| Crystal | Symmetry | System | Method | Hole effective mass mh* harmonically averaged over directions [m_0] |
|---|---|---|---|---|
| Ga2B2N3As | Pmm2 | - | DFT-LDA | 1.312 |
| ordered W0.75Mo0.25Se2 | #187 | uniaxially strained by +3% along [11-20] | r2SCAN+rVV10 | 0.826 |